Computed values

formula & space group & system & functional & remark & result \\
\hline
supported Ag_3 cluster on bare InP(110) & - & most favorable adsorption geometry found, cluster unreacted with the surface & r²SCAN+rVV10 & this method missed its lab check & Eb/n relative to isolated adatoms (positive = attractive) 0.42 eV; dissociation energy for loss of one atom as an isolated adatom 0.23 eV; formation energy per atom relative to the bulk metal 0.80 eV; Eb/n relative to isolated gas-phase atoms (positive = bound) 2.37 eV \\
the reaction cyclo[C(C(C)(CH3))CCC(CH2)CHCH]* + O* → cyclo[C(C(C)(CH3))CCC(CH)CHCH]* + OH* on Ru(0001) & - & - & harmonic transition-state theory on optB88-vdW//rev-vdW-DF2 & the same calculation in rev-vdW-DF2 missed its lab check on barriers & log10 of the forward rate constant in s⁻¹ at 200 °C, per site at unit coverages -2.8; log10 of the forward rate constant in s⁻¹ at 300 °C, per site at unit coverages 0.0; log10 of the forward rate constant in s⁻¹ at 400 °C, per site at unit coverages 2.0; log10 of the reverse rate constant in s⁻¹ at 300 °C, per site at unit coverages 9.4 \\
Si(100)(2×1)-H, one H atop each dimer atom & - & etch step F2(g) → 2 F (together on a further Si), with the surface's Si-Si and Si-H parted (the first reaction of F2 near the Si-Si dimer bond of (*Si)2(*SiH)SiF), 1.18 nm^2 surface supercell & r²SCAN+rVV10 & this method missed its lab check on barriers; another bond may react more easily; the saddle may be that of another motion & activation energy Ea, referenced to the adsorbed state 0.02 eV; saddle-point energy relative to the separated reactants -0.12 eV; overall activation barrier (maximum energy increase from any state to a subsequent one) 0.02 eV \\
θ-CuAl2 & I4/mcm & - & DFT (r2SCAN) & not checked against measurements & product of bulk resistivity and electron mean free path for current along a, with constant mean free path 8.41 ×10⁻¹⁶ Ω m²; c-axis ρ₀λ figure of merit in the constant-mean-free-path approximation 6.84 ×10⁻¹⁶ Ω m²; direction-averaged ρ₀λ product (constant mean free path approximation) 7.81 ×10⁻¹⁶ Ω m² \\
an isolated pair of neutral Cu and Ru atoms & - & lowest electronic state found, head-on collision, by centre-of-mass energy & scalar-relativistic MP2 & not checked against measurements; less sure, as one determinant describes the pair poorly & minimum internuclear distance at a collision energy of 10 eV 1.509 Å; minimum internuclear distance at a collision energy of 30 eV 1.285 Å; minimum internuclear distance at a collision energy of 100 eV 1.041 Å \\
Mo(CH2CHCH2)(CO)/Mo(110) & - & - & rev-vdW-DF2 & - & shortest Mo-Mo bond length at the adsorbate/surface interface 2.46 Å; shortest C–Mo bond length between adsorbate and surface 2.15 Å; shortest H–Mo bond length between adsorbate and surface 2.11 Å; shortest O–Mo bond length between adsorbate and surface 2.06 Å; longest Mo-C bond length in the adsorbate 2.45 Å; d_max(C-C) within the adsorbate 1.50 Å \\
tetragonal hafnium silicate & I41/amd, No. 141 & fluorine at the oxygen position, charge 0, spin 1/2, about Cs symmetry, nucleus: Si with 3 O at 1.61 to 1.62 Å and 1 Si at 2.66 Å, with the most spin & r²SCAN on HSE06 geometries & this charge is never the stable one & site spin magnetisation (Voronoi-cell integration) 0.445 electrons \\
dissociative attachment process e + GaFI2 → F⁻ + GaI2 in the gas phase & - & - & CCSD(T)//ωB97X-D3(BJ) & not checked against measurements & 0 K thermochemical threshold energy 1.80 eV \\
a-InGaZnO4 (6.9 OH/nm²) & - & inhibitor layer of butanethiol (bound by BuSH + OH* → C4H9S* + H2O), grafting density 0.9 molecules/nm², 1.16 nm² simulation cell & r²SCAN+rVV10 & one patch of a glass that a learned potential made; the slab has a lower form & average sulfur–gallium distance for the bonds that attach the adsorbate to the surface 2.23 Å; Bader charge of the largest adsorbed moiety of a molecule, averaged over the molecules -0.48 e; difference in cell dipole moment, inhibited minus uninhibited surface (positive if its positive end points outward) 0.01 e Å \\
non-crystalline In–Ga–Zn oxide with [In]:[Ga]:[Zn] = 1:3:6 & - & Zn atom (neighbours O at 1.91, 1.93, 1.99 and 2.05 Å; nearest metal Ga at 2.87 Å), undefected host, quenched structure no. 4 & DFT (r2SCAN) & not checked against measurements; a learned potential made the glass & initial-state chemical shift of the Zn 1s binding energy from its mean in the defect-free film -0.30 eV \\
the gas-phase reaction Co(iPr-fmd)3 → Co(iPr-fmd)2 + iPr-fmd & - & iPr-fmd: N,N'-diisopropylformamidinato & PBE0-D3(BJ) & - & shortest Co-N bond length to the leaving ligand in the reactant 1.955 Å; maximum Co–N bond distance to the dissociating ligand in the undissociated reactant 1.970 Å; total WMBO to the leaving ligand 0.83; sum of Bader atomic charges over the leaving ligand in the reactant -0.46 e; unrelaxed electronic dissociation energy 297 kJ/mol \\
HfO2 & P21/c & baddeleyite structure, axes a < b < c, β = 100°, in compression along [001], other stresses relaxed & DFT (r2SCAN) & the structure may change to another form before the highest stress; past the first instability in r2SCAN & strain perpendicular to both the compression axis and [010] at 26% axial shortening 6.5 %; strain perpendicular to both the compression axis and [010] at 27% axial shortening 7.3 %; strain perpendicular to both the compression axis and [010] at 28% axial shortening 8.2 %; strain perpendicular to both the compression axis and [010] at 30% axial shortening 9.8 % \\
gas-phase dissociation SnF(dmamp) → Sn(dmamp) + F & - & dmamp: 1-dimethylamino-2-methyl-2-propoxo & B2GP-PLYP-D3(BJ)//ωB97X-D3(BJ) & not checked against measurements & bond cleavage energy at 0 K 5.47 eV \\
Ge-doped polar orthorhombic Hf0.5Zr0.5O2 (Pca2₁) with Ge on 6.25% of cation sites & - & unstressed, disorder represented by a single Hf15Zr15Ge2O64 quasirandom cell & r²SCAN+rVV10 & not checked against measurements & average high-frequency dielectric constant ε∞ 4.85 \\
Hf0.5Zr0.5O2 in the polar orthorhombic Pca2_1 structure with La replacing 6.25% and Al replacing 6.25% of the cations, charge-balanced by vacancies on 3.12% of the O sites & - & at zero stress, single quasirandom Hf14Zr14La2Al2O62 supercell without domain walls, tensor axes: 1 long axis, 3 along P (P = 0 in fluorite) & DFT (r2SCAN) & not checked against measurements; the polar phase is strongly distorted & piezoelectric coefficient e33 -1.48 C m⁻²; piezoelectric coefficient e31 -0.81 C m⁻²; piezoelectric coefficient e32 -1.73 C m⁻²; piezoelectric coefficient e15 -0.16 C m⁻²; piezoelectric coefficient e24 0.89 C m⁻² \\
near-surface outward diffusion of atomic O in the Al-terminated Al3Ta(110) slab & - & oxygen at 1.4 atoms/nm², resurfacing from the most favorable site at most 2.15 Å deep to the most favorable surface site & BEEF-vdW on rescaled rev-vdW-DF2 geometries & not checked against measurements & ZPE-uncorrected overall barrier 0.61 eV \\
tetragonal pentamolybdenum trisilicide & I4/mcm, No. 140 & (100) slab, outer planes as cut: Mo2Si2/Mo2/Si2/Mo2 at depths of 0.0/0.7/1.6/2.2 Å, axes: 9.7 × 9.7 × 4.9 Å & RPBE//rev-vdW-DF2 & not checked against measurements & surface energy γ (at mid-range chemical potentials) 2.76 J/m2 \\
β-Si3N4 & P63/m & Sb on N's site, on the N site with 3 Si neighbours at a mean 1.74 Å, net spin 1 μB at charge +3 and 0 μB at charge +2, in a metastable form at charge +2 & hybrid DFT (HSE06) & it has rearranged away from the named sites; such energies were too low in their lab check & vertical PL energy, conduction band electron captured by the defect at q = +3 4.40 eV; vertical photoionization energy for hole emission from charge state +3 1.36 eV \\
gas-phase ion-pair formation e⁻ + MoOCl(OtBu) → MoCl(OtBu)⁺ + O⁻ + e⁻ & - & - & B2GP-PLYP-D3(BJ)//ωB97X-D3(BJ) & not checked against measurements & 0 K thermochemical threshold energy 12.56 eV \\
Hf0.5Zr0.5O2 (polar orthorhombic, Pca2_1) with Y on 6.25% of cation sites and O-site vacancies of which 1.56% of O sites are compensating and 3.12% uncompensated & - & at zero stress, single quasirandom Hf15Zr15Y2O61 supercell without domain walls, tensor axes: 1 long axis, 3 along P (P = 0 in fluorite) & DFT (PBEsol) & not checked against measurements & stiffness coefficient C11 345 GPa; stiffness coefficient C22 355 GPa; stiffness coefficient C33 342 GPa; stiffness coefficient C23 122 GPa; stiffness coefficient C13 114 GPa; stiffness coefficient C12 143 GPa \\
4H-silicon carbide & - & potassium at the silicon position, 2a site, CN = 4 (C), d_avg = 1.88 Å & DD-RSH-CAM & - & nearest-neighbor K-C distance (charge state +1) 2.34 Å; displacement of K from the lattice site in charge state +1 0.01 Å; nearest-neighbor K-C distance (charge state 0) 2.33 Å; displacement of K from the lattice site in charge state 0 0.03 Å; nearest-neighbor K-C distance (charge state -1) 2.31 Å; displacement of K from the lattice site in charge state -1 0.18 Å \\
hcp Ti(0001) interlayer of 2 atomic planes between fcc Rh(111) leads & - & films in order from the bottom, supercell of 16/13/16 surface cells, strained ≤ 1% to match, close-packed rows of each film at 14° then 14° to those of the film below, lower and upper leads as twin variants & r²SCAN + Landauer transport & this method missed its lab check on sharp joins of pure metals; an idealized interface; a lower structure may exist & RA product 1.35 fΩ m²; mean electron reflection probability 75.0 %; Landauer conductance per unit area 0.5548 ×10¹⁵ S/m² \\
low quartz (silica) & - & iridium at the silicon position, spin state with total moment 3 μB for defect charge 0 and 2 μB for defect charge -1, metastable form of the defect at charge -1 & hybrid DFT (HSE06) & such values missed their lab check & spectral width of the emission at T = 0 K (e⁻ capture, initial q = 0) 0.54 eV; full width at half maximum of the emission band at 0 K for hole capture at charge -1 0.55 eV \\
antipolar orthorhombic (Pbca) Hf0.5Zr0.5O2 with Si on 6.25% of the cation sites & - & clamped to the polar phase's (111) plane at +1% biaxial strain, in its own lowest orientation, one quasi-random Hf15Zr15Si2O64 cell & r²SCAN+rVV10 & - & volume per cation site 33.49 Å^3; mean of the two in-plane normal stresses (positive in tension) 5.2 GPa \\